{"compound": "reaction Mo((CH3)3CNH)(NH2)* → Mo((CH3)3CNH)(NH)* + H* on Mo/N-terminated β-Mo2N(001)", "method": "r²SCAN+rVV10//rev-vdW-DF2", "remark": "the same calculation in rev-vdW-DF2 missed its lab check; the program warned about an electronic state", "intrinsic activation energy of the surface step, from the adsorbed reactant [eV]": 1.24}
{"compound": "chlorinated monoclinic HfO2(-111), with 9.2 Cl per nm²", "system": "top Hf atom (originally bonded to 4 O and 3 Cl) carrying 2 Me2amd (the surface has 2 Cl fewer; Me2amd = N,N'-dimethylacetamidinate), 1.31 nm² cell", "method": "r²SCAN+rVV10", "remark": "includes the strain of a crowded layer", "atomic charge of Hf from Bader analysis [e]": 2.58, "total ligand charge by Bader partitioning [e]": -1.10, "outward displacement of the Hf atom [Å]": 2.90, "d_min(Hf–surface) [Å]": 2.15, "number of surface bonds retained by the Hf atom": 4}
{"compound": "a-InZnO (In:Zn = 1:5)", "system": "In atom (with a share of the trapped electrons; neighbours O at 2.09, 2.19 and 2.22 Å; nearest metal Zn at 2.75 Å; 2.31 Å from the defect) at interstitial H (charge -1; as a hydroxyl; nearest metals In at 2.3 Å, Zn at 2.4 Å, Zn at 2.5 Å, Zn at 2.5 Å and Zn at 2.6 Å)", "method": "r²SCAN ΔSCF", "remark": "not checked against measurements; a learned potential made the glass; metals trap two of the electrons, and in HSE06 such forms are almost never as stable as charge +1; without the cell's charged background, about 0.2 eV higher per unit of positive charge", "In 3d binding energy relative to the average for indium in the defect-free film [eV]": -0.24}
{"compound": "HBr-dosed m-ZrO₂(1̄11), initially clean, at an uptake of 6.8 HBr nm⁻²", "system": "1.33 nm² supercell", "method": "r²SCAN+rVV10", "remark": "a rebuilt layer, which a real surface needn't reach; from a provisional projection", "initial-state average ICOHP of the back bonds to O left unbroken, for surface Zr that gains 1 added Br neighbors [eV]": -3.89, "mean ICOHP of the intact Zr–O back bonds after modification, for surface Zr bonded to 1 added Br [eV]": -4.11}
{"compound": "a-InGaZnO₄", "system": "In atom (neighbours O at 2.02, 2.08, 2.10, 2.10 and 2.36 Å; nearest metal Ga at 3.20 Å; 3.57 Å from the defect) at interstitial H (charge 0; as H on metal; nearest metals Zn at 1.7 Å, Zn at 1.7 Å, Ga at 3.1 Å, Ga at 3.2 Å and Zn at 3.4 Å)", "method": "LAK on r²SCAN geometries", "remark": "a learned potential made the glass; the structure isn't a minimum in HSE06; this form is never the stable one in HSE06", "s-orbital spin population in the atom's PAW sphere [electrons]": -0.001, "p-orbital spin population in the atom's PAW sphere [electrons]": -0.001, "nd↑ − nd↓ in the atom's PAW sphere [electrons]": 0.001}
{"compound": "potassium hexaboride", "space_group": "Pm3̄m", "system": "geometry optimized at the r²SCAN level", "method": "DFT-PBEsol", "⟨vF⟩ [×10⁵ m/s]": 6.86}
{"compound": "S replacing Cu at the (211) twin in θ CuAl₂", "system": "area per solute atom of 0.74 nm²", "method": "RPBE", "remark": "not checked against measurements; the solute relaxes over 1 Å off that site", "lowest segregation energy, referenced to a substitutional site in bulk CuAl₂ (negative values favour segregation) [eV]": -0.46}
{"compound": "rupture of the Si–N linkage of Si(NH₂)₂F-NHSiH₃, a molecular model of silicon nitride, by HF together with H₃PO₄ in aqueous medium", "system": "associative reaction path, 1 M etchant as a preformed complex, 3 added explicit waters", "method": "r²SCAN-D4/SMD//B3LYP-D4", "remark": "this method missed its lab check", "reactant-complex free energy at 25 °C, referenced to the free reactants [kJ/mol]": -7.1, "ΔG_TS1 relative to the sum of the isolated reactants (Si–F bond making, T = 25 °C) [kJ/mol]": 5.7, "ΔG for forming the first intermediate, an adduct, from the separate reactants at 25 °C [kJ/mol]": -67.2, "Gibbs free energy of the second intermediate (adduct) relative to the separated reactants at 25 °C [kJ/mol]": -78.3, "ΔG(TS3, Si–O formation) vs. separated reactants at 25 °C [kJ/mol]": -49.1, "relative free energy ΔG of the adduct INT3 at 25 °C with the separated reactants as reference [kJ/mol]": -90.1}
{"compound": "amorphous In-Ga oxide (In:Ga = 2:1)", "system": "In atom (bonded to 6 O; 2.38 Å from the defect) at interstitial H (charge -1; as a hydroxyl; nearest metals In at 2.4 Å, In at 2.6 Å, In at 2.7 Å, In at 2.8 Å and Ga at 3.1 Å)", "method": "HSE06 on r²SCAN geometries", "remark": "such values missed their lab check, which had only other elements; a learned potential made the glass; metals trap two of the electrons, and in HSE06 such forms are almost never as stable as charge +1", "C_Q(¹¹⁵In) [MHz]": 94}
{"compound": "gas-phase dissociative ionization e⁻ + SnMe(vinyl) → SnMe + C2H3⁺ + 2 e⁻", "method": "CCSD(T)//ωB97X-D3(BJ)", "remark": "not checked against measurements", "thermochemical threshold at 0 K [eV]": 11.42}
{"compound": "Li₅Tl₂", "space_group": "R3̄m", "system": "geometry optimized at the r²SCAN level", "method": "LAK", "product of bulk resistivity and electron mean free path for current along a, with constant mean free path [×10⁻¹⁶ Ω m²]": 12.6, "resistivity–mean free path product for transport along c, constant-λ approximation [×10⁻¹⁶ Ω m²]": 12.4, "resistivity × mean free path (constant MFP, based on direction-averaged conductivity) [×10⁻¹⁶ Ω m²]": 12.5}
{"compound": "the gas-phase dissociative ionization e⁻ + SnCl3(acac) → SnCl2(acac)⁺ + Cl + 2 e⁻", "system": "acac: acetylacetonato", "method": "ωB97M-V//ωB97X-D3(BJ)", "remark": "not checked against measurements", "thermochemical threshold at 0 K [eV]": 10.12}
{"compound": "Si₃N₄(0001) (β phase, NH₂: 6.0 nm⁻², NH: 6.0 nm⁻²)", "system": "N atom (in F5H5HfN3W; bonded to 3 H and Hf; donating an H bond to F, donating an H bond to N) of the adsorbed product of the step Hf-N-H* + WF6 → Hf-N-WF5* + HF (earlier: HfCl4 binds at N-H and loses Cl as HCl, then NH3 replaces the grafted group's Cl with NH2, releasing HCl (three times)), surface coverage 0.67 nm⁻²", "method": "HSE06 ΔSCF on r²SCAN+rVV10 geometries", "remark": "not checked against measurements; the product may have lower forms", "EB(N 1s) − EB(N 1s of N bonded to 3 H in gas-phase NH₃) [eV]": -1.52}
{"compound": "polar orthorhombic (Pca21) Hf0.5Zr0.5O2 with Yb on 6.25% of the cation sites and compensating vacancies on 1.56% of the O sites", "system": "stress-free, one quasi-random Hf15Zr15Yb2O63 cell, single domain, axis 1 the long one and 3 along the polarization as counted from fluorite", "method": "hybrid DFT (HSE06)", "remark": "not checked against measurements", "elastic constant C44 [GPa]": 88, "elastic constant C55 [GPa]": 77, "elastic constant C66 [GPa]": 115}
{"compound": "fluorinated silicate glass (SiOF) containing 7 at.% F (Si₃₆F₈O₆₈ cell)", "system": "reaction Si-F + HBr → Si-Br + HF of one molecule with one Si-F bond, at one Si–F bond of length 1.59 Å chosen for a low saddle-point energy, with nearest neighbours 1 F and 3 O for the attacked atom and 1 Si for the leaving atom", "method": "transition-state theory on r²SCAN+rVV10", "remark": "not checked against measurements; the glass is a bond-switching model; no tunnelling or back reaction", "log₁₀(k0/s⁻¹) at 25 °C, with the zero-point term absorbed into the prefactor k0": 12.2, "common logarithm of the rate constant in s⁻¹ at T = 400 °C, given a molecule neighboring the bond": -0.5, "log10 per-bond rate (s⁻¹, equilibrated with 1 bar of gas, 400 °C)": -5.6, "log₁₀(k0/s⁻¹) at 400 °C, with the zero-point term absorbed into the prefactor k0": 11.9, "common logarithm of the rate constant in s⁻¹ at T = 900 °C, given a molecule neighboring the bond": 4.7, "log10 per-bond rate (s⁻¹, equilibrated with 1 bar of gas, 900 °C)": -0.9}
{"compound": "tetragonal P42/nmc Hf₀.₅Zr₀.₅O₂ with Si substituting 6.25% of the cations", "system": "epitaxially strained to the (001) plane of the polar phase at -3% biaxial strain, in its own lowest-energy orientation, single Hf₁₅Zr₁₅Si₂O₆₄ SQS", "method": "DFT (r2SCAN)", "remark": "not checked against measurements; the tetragonal cell is distorted, and is tetragonal only on average", "average high-frequency dielectric constant ε∞": 4.74}
{"compound": "gas-phase dissociative electron attachment e⁻ + ZnCl2(SMe2) → ZnCl(SMe2)⁻ (as loosely held pieces) + Cl", "method": "B2GP-PLYP-D3(BJ)//ωB97X-D3(BJ)", "remark": "not checked against measurements", "thermochemical threshold at 0 K [eV]": 2.69}
{"compound": "fluorinated α-Al₂O₃(0001) (15.3 bridging F/nm²) with adsorbed COS", "system": "0.73 intact molecules per nm²", "method": "RPBE-D3//r²SCAN+rVV10", "remark": "not checked against measurements", "adsorption energy (negative if bound) [eV]": -0.20}
{"compound": "free-standing Hf₀.₅Zr₀.₅O₂ slab (parent phase: monoclinic P21/c, orientation: (110), cation layers: 8)", "system": "Hf and Zr on alternate atomic planes, top and bottom surfaces each with 2 × (2 F in place of one O) per 38 Å² cell", "method": "r²SCAN+rVV10", "remark": "not checked against measurements; the k-mesh can miss a band edge", "electron affinity from the bulk band edge for the surface with the higher vacuum level [eV]": 5.45, "electron affinity (EA) based on the bulk conduction band edge, on the side where the vacuum level is lower [eV]": 5.38}
{"compound": "magnesium oxide", "system": "Ag_Mg center", "method": "DD-RSH-CAM", "remark": "this charge state isn't settled", "shortest Ag–O separation, defect charge 0 [Å]": 2.16, "magnitude of the Ag displacement from its lattice site for defect charge 0 [Å]": 0.00, "shortest Ag–O separation, defect charge -1 [Å]": 2.30, "magnitude of the Ag displacement from its lattice site for defect charge -1 [Å]": 0.00}
{"compound": "N_O in amorphous In-Ga-Zn-O (In:Ga:Zn = 3:2:1)", "system": "at an O site originally bonded to Ga at 1.88 Å, Zn at 2.15 Å, In at 2.17 Å, Ga at 2.25 Å", "method": "HISS", "remark": "a learned potential made the glass; not checked against measurements, and a related check on crystals missed; one site in one model", "Ec − ε(+/-) [eV]": 1.63, "ε(+/-) − Ev [eV]": 1.77}
{"compound": "rutile TiO₂ supercell (8 formula units) containing 1 oxygen vacancy and 2 Al substituting for Ti", "system": "epitaxial (101) film at a biaxial strain of 0%, most stable of the arrangements tested, Cm phase", "method": "r²SCAN+rVV10", "remark": "not checked against measurements", "strain energy with respect to the stress-free structure [meV per formula unit]": 0.0, "average biaxial stress (+ tensile, − compressive) [GPa]": 0.0}
{"compound": "gas-phase dissociation SnHMe2 → SnHMe + CH3", "method": "PBE0-D3(BJ)//ωB97X-D3(BJ)", "remark": "not checked against measurements", "0 K bond dissociation energy [eV]": 1.74}
{"compound": "Hf-alloyed CaTiO₃ perovskite with 7 Hf on the Ti sublattice per 8 formula units", "system": "one SQS realization, zero-stress geometry, s.g. P1̄", "method": "r²SCAN+rVV10", "remark": "not checked against measurements", "maximum O displacement from the ideal position [Å]": 0.65}
{"compound": "Ni in place of one Rh atom 2.2 Å below the Rh(111) surface", "method": "r²SCAN+rVV10 on rescaled rev-vdW-DF2 geometries", "remark": "the same calculation in rev-vdW-DF2 missed its lab check on pure metals; the slab may have a lower magnetic state", "substitutional formation energy referenced to ferromagnetic solid Ni and to solid Rh [eV]": 0.21, "seg. energy (ref. like site at depth 4.3 Å, negative favors this site) [eV]": -0.15}
{"compound": "gaseous Mo(O)MeCl", "system": "name: chloro(methyl)oxomolybdenum", "method": "ωB97M-V//ωB97X-D3(BJ)", "Mo 4d weight in the hole orbital created by vertical ionization [%]": 62, "Mo 5s weight in the hole orbital created by vertical ionization [%]": 16, "C 2p weight in the hole orbital created by vertical ionization [%]": 11, "O 2p weight in the hole orbital created by vertical ionization [%]": 6, "root-mean-square radius of the orbital emptied on vertical ionisation [Å]": 1.4}
{"compound": "polar Pca2₁ phase of ZrO₂ with 6.25 cat.% Bi and compensating vacancies on 1.56% of O sites", "system": "zero pressure, single Zr₃₀Bi₂O₆₃ SQS realization, lowest switching path found with all atoms free to move independently, 32 f.u.", "method": "HSE06 on r²SCAN+rVV10 geometries", "calculated band gap Eg (at the transition state) [eV]": 4.1}
{"compound": "second intermediate in the aqueous cleavage of the Si-O bond of Si(OSi(OH)3)2(OH)-OSi(OH)3 (a cluster model of SiO2) by acid hydrolysis with H3O⁺", "system": "3 further explicit waters, etchant at 1 mol/L, associative path; at this point: adduct", "method": "B3LYP-D4/C-PCM", "Si–O distance to the leaving group [Å]": 1.989}
{"compound": "(101) surface of α-cristobalite SiO₂ with 4.9 Q³ silanols per nm²", "system": "reaction O-H* + SiH3(NSi2H6) → O-SiH2(NSi2H6)* + H2 (first ligand exchange), cell area 1.63 nm²", "method": "HSE06-D3(BJ)//r²SCAN+rVV10", "remark": "not checked against measurements", "reactant adsorption energy (negative if bound) [eV]": -0.65, "reaction energy with reactants and products at infinite separation [eV]": -1.50, "energy change on going from infinitely separated reactants to surface-bound products, before any desorb [eV]": -1.37}
{"compound": "gas-phase reaction MoBr3 → MoBr2 + Br", "method": "PBE0-D3(BJ)", "remark": "not checked against measurements", "molar enthalpy of reaction at 298 K [kJ/mol]": 321.4, "reaction entropy at 298 K and 1 bar [J/(mol K)]": 137}
{"compound": "single adatom of Mo on Ta(110) with one quarter of its top-layer sites taken by Si", "method": "transition-state theory on r²SCAN+rVV10", "remark": "not checked against measurements; the added element's arrangement is assumed", "Γ_hop per path in the easiest direction at 25 °C [s⁻¹]": 2.2e-18, "Γ_hop per path in the easiest direction at 100 °C [s⁻¹]": 2.9e-12, "Γ_hop per path in the easiest direction at 250 °C [s⁻¹]": 2.7e-05, "Γ_hop per path in the easiest direction at 400 °C [s⁻¹]": 0.20}
{"compound": "wurtzite-structure ZnO alloyed with Mg at 50% cation-site occupancy, Mg atoms filling entire columns along c", "system": "no applied stress or strain, modeled with a Zn₂₄Mg₂₄O₄₈ cell", "method": "DFT-PBEsol", "remark": "not checked against measurements", "ε⊥^S (static, E ⊥ c)": 7.27, "static relative permittivity εr along c at constant strain": 8.32}